Computed values

| compound | symmetry | method | remark | result |
|---|---|---|---|---|
| KRbLi₂Te₂ | P4mm | r2SCAN | - | Voigt–Reuss–Hill shear modulus 11.63 GPa; aggregate Young's modulus Y (VRH) 29.20 GPa; mixing enthalpy with respect to P4/nmm RbLiTe and P4/nmm KLiTe 3.734 meV per atom; VRH Poisson's ratio 0.256; longitudinal sound velocity v_l (polycrystalline) 3.196 km/s; v_t (polycrystal) 1.831 km/s |
| Cd4Zn4S3Se5 | P3m1 | PBEsol | - | Voigt–Reuss–Hill shear modulus 20.44 GPa; aggregate Young's modulus Y (VRH) 55.11 GPa; C11 86.79 GPa; C12 46.84 GPa |
| SnGe₄S₄Te | R3m | PET-OMAD-S (machine-learned potential) | - | Voigt–Reuss–Hill shear modulus 22.59 GPa; aggregate Young's modulus Y (VRH) 57.82 GPa; C11 92.00 GPa; C12 25.00 GPa; C13 34.83 GPa; C33 43.44 GPa |
| Ti₄CuNiAl₆ | P3̄m1 | EAM (force field) | doubtful: it relaxed to a cell whose proportions differ from the given one's by over 8% | Voigt–Reuss–Hill shear modulus 22.99 GPa; aggregate Young's modulus Y (VRH) 63.01 GPa; max. Γ phonon freq. (computed cell) 428.1 cm⁻¹; mixing enthalpy with respect to P63/mmc Ti₂NiAl₃ and P63/mmc Ti₂CuAl₃ 0.048 meV per atom; VRH Poisson's ratio 0.370; longitudinal sound velocity v_l (polycrystalline) 5.212 km/s |
| In₃Ga₃P₄Sb₂ | Cm | MACE-MPA-0 (machine-learned potential) | - | Voigt–Reuss–Hill shear modulus 27.76 GPa; aggregate Young's modulus Y (VRH) 71.95 GPa; max. Γ phonon freq. (computed cell) 325.1 cm⁻¹; mixing enthalpy with respect to Cm Ga₃P₂Sb and Cm In₃P₂Sb 6.212 meV per atom; VRH Poisson's ratio 0.296; estimated Vickers hardness (empirical correlation) 4.191 GPa |
| YAgSn₂S₄ | P2/m | BEEF-vdW | - | Voigt–Reuss–Hill shear modulus 24.23 GPa; aggregate Young's modulus Y (VRH) 63.70 GPa; VRH Poisson's ratio 0.314; longitudinal sound velocity v_l (polycrystalline) 4.291 km/s; v_t (polycrystal) 2.232 km/s; elastic Debye temperature θ_D 257.8 K |
| MnFe₂CoNi₂ | P4/mmm | MACE-MPA-0 (machine-learned potential) | - | Voigt–Reuss–Hill shear modulus 52.22 GPa; aggregate Young's modulus Y (VRH) 136.3 GPa; C11 209.0 GPa; C12 18.60 GPa; C13 133.6 GPa; C33 187.8 GPa |
| MgTiOs₂ | Cmmm | PET-MAD-S 1.6 (machine-learned potential) | - | Voigt–Reuss–Hill shear modulus 71.17 GPa; aggregate Young's modulus Y (VRH) 185.9 GPa; VRH Poisson's ratio 0.306; longitudinal sound velocity v_l (polycrystalline) 4.491 km/s; v_t (polycrystal) 2.375 km/s; elastic Debye temperature θ_D 321.3 K |